{"compound": "amorphous phase of InGaZnO4 (270 K/ps quench)", "system": "Ga atom (bonded to 4 O; 2.69 Å from the defect) at interstitial H (charge +1; as a hydroxyl; nearest metals Ga at 2.3 Å, Ga at 2.7 Å, Zn at 2.7 Å, In at 2.8 Å and Zn at 3.0 Å)", "method": "DFT-r2SCAN", "remark": "not checked against measurements; a learned potential made the glass; without the cell's charged background, about 0.2 eV higher per unit of positive charge; with the core hole its sign may differ", "initial-state ΔBE(Ga 1s) vs. the Ga mean in the defect-free film [eV]": 0.14, "initial-state chemical shift of the Ga 1s XPS binding energy from the same atom's defect-free value [eV]": 0.20}